Computed values

Compound & Symmetry & Method & Long-wavelength index of refraction & Electronic dielectric constant & Index of refraction at 589 nm & Zero-frequency electronic birefringence Δn(0) & Refractive-index anisotropy at 589 nm & Absorption threshold for vertical transitions at α = 1 μm⁻¹ [eV] \\
\hline
BaAg2SiSe2S2 & C2 & r²SCAN+rVV10 shifted to the HSE06 gap & 2.47 & 6.11 & 2.64 & 0.154 & 0.194 & 2.87 \\